Simulation summary

Calculations on RbY2AgS4 [P-6m2] with DFT-HSE06 yield a mass density of 4.218 g/cc, a mean nearest-neighbor separation of 2.835 Å, a length of lattice vector a of 4.005 Å, a c of 14.15 Å and an average of the 6 shortest interatomic distances from the Ag site of 2.896 Å.